formula	space group	system	method	remark	result
α-quartz silica	P3$_{2}$21	point defect $\mathrm{Se_{O}}$, spin magnetic moments of 2 and 1 μB in charge states +2 and +1, respectively, metastable in charge state +2	HSE06	such energies were too low in their lab check	vertical emission energy for recombination of a conduction band electron with the defect in charge state +2 5.06 eV; vertical excitation energy from the VBM to the defect level, initial charge state +2 2.76 eV
In-Ga-Zn oxide (amorphous, 1:2:1 metal atomic ratio)	-	Zn atom (bonded to 4 O; 3.42 Å from the defect) at an O vacancy holding one H (charge +1; as H on metal; the missing O was bonded to 1 In, 1 Ga and 1 Zn; nearest metals Ga at 1.7 Å, Zn at 1.9 Å, In at 2.9 Å, Zn at 3.5 Å and Ga at 3.5 Å)	r²SCAN	not checked against measurements; a learned potential made the glass; includes a lasting rearrangement of the glass; without the cell's charged background, about 0.2 eV higher per unit of positive charge; with the core hole its sign may differ	initial-state ΔBE(Zn 1s) vs. the Zn mean in the defect-free film 0.09 eV; defect-induced initial-state shift in the Zn 1s binding energy of the same atom 0.09 eV
zinc oxide	-	point defect $\mathrm{Sn_{Zn}}$, ground-state structure at each charge state q	HSEsol	not checked against measurements	relaxation volume in charge state +2 with the Fermi level at the valence band maximum 11.7 Å3; relaxation volume (charge state +2, electron reservoir at the CBM) 16.4 Å3; change in formation energy per unit tensile biaxial strain in the (001) plane for charge state +2 with the Fermi level at the valence band maximum -169 meV/%; linear coefficient of E$_{f}$(ε) for uniaxial stress in the [100] direction, ε > 0 in tension, charge state +2, ε$_{F}$ at the VBM -46 meV/%
bare W(110) surface	-	reaction HfCp2Me2 → Hf(C5H5)2Me* + Me* (HfCp2Me2 = bis(cyclopentadienyl)dimethylhafnium) at a full inhibitor layer of 3-hexyne (bound by hexyne → C6H9* + ½ H2; 3.4 per nm²), less one molecule per cell,, supercell area 1.48 nm², p$_{gas}$ = 10 Pa	transition-state theory on r2SCAN+rVV10	not checked against measurements; from a constrained structure, not a true saddle; with estimated vibrations	Arrhenius activation energy for reaction from the adsorbed state (250 °C) 2.41 eV; log10 of the first-order pre-exponential factor for reaction of the adsorbed species in s⁻¹ at 250 °C 10.0; log10 of the rate constant from the adsorbed state in s⁻¹ at 250 °C -13.2; lg(r$_{f}$ / s⁻¹) per site, reverse reaction excluded, T = 250 °C -20.2
the gas-phase ion-pair formation e⁻ + Ir(OH) → Ir⁺ + OH⁻ + e⁻	-	-	CCSD(T)//ωB97X-D3(BJ)	not checked against measurements; a ground state's spin is unsure	0 K thermochemical threshold energy 10.25 eV
diamond cubic Si	Fd-3m	Zn on Si's site next to interstitial Ni, net spin 2 μB at charge 0 and 1 μB at charge -1	r²SCAN	the spin is unsure; this method missed its lab check	(0/-) CTL above the VBM 0.53 eV; (0/-) CTL below the CBM 0.25 eV
Ti(NH$_{2}$)Cl(ads) → TiCl(ads) + NH$_{2}$(ads) on mixed-terminated (N/Ti) TiN(100)	-	-	RPBE//rev-vdW-DF2	-	barrier height from the adsorbed reactant to the transition state 2.01 eV
the reaction Ir(CH2CHCHCH2)(Cp)* → Ir(CH2CHCHCH2)* + (Cp)* on Ir(211)	-	-	r2SCAN+rVV10//rev-vdW-DF2	the same calculation in rev-vdW-DF2 missed its lab check; the saddle has no imaginary mode on a rigid slab; the barrier may be far too high, as the path may not begin at the reactant's lowest pose; DFT didn't follow the whole path	barrier height from the adsorbed reactant to the transition state 1.03 eV; E$_{a}$,app (from the gas-phase reactant) -4.07 eV
adsorbed SiI$_{3}$OH on silicon-terminated MoSi$_{2}$(10-11) (hexagonal polymorph)	-	-	detailed balance with unit sticking on optB88-vdW//rev-vdW-DF2	the same calculation in rev-vdW-DF2 missed its lab check on binding energies	log10 k$_{des}$(200 °C) in s⁻¹ 8.9; log10 k$_{des}$(300 °C) in s⁻¹ 10.4; log10 k$_{des}$(400 °C) in s⁻¹ 11.5
Cl/Cu(110) with 11.2 Cl atoms nm⁻² adsorbed on the originally clean surface	-	A = 0.72 nm² per surface cell	r2SCAN+rVV10	a rebuilt layer, which a real surface needn't reach; from a provisional projection	mean ICOHP per Cl-Cu bond, added Cl with 3 Cu neighbors -1.40 eV; average Cl–Cu ICOBI of added Cl atoms coordinated to 3 Cu 0.19
Mg on Ru's site in amorphous Ru50Ta50	-	mean over sites	r²SCAN	not checked against measurements; a learned potential made the glass; only 2 sites gave a value	substitution energy relative to bulk Mg and bulk Ru 1.01 eV
IGZO	P2/m	nearest-neighbor $\mathrm{Sn_{Ga}}$–$\mathrm{V_{Ga}}$ pair, Ga and Zn ordered in rows, charge -1, spin 1/2, about C1 symmetry, nucleus: Zn with 4 O at 1.91 to 1.98 Å, 2.3 Å from the atom with the most spin	HSE06	this charge is never the stable one; the isotropic part lacks core polarization	⁶⁷Zn principal hyperfine coupling constant (smallest in magnitude) -19.3 MHz; ⁶⁷Zn HFC tensor eigenvalue of intermediate magnitude -27.3 MHz; ⁶⁷Zn HFC tensor eigenvalue of greatest magnitude -30.0 MHz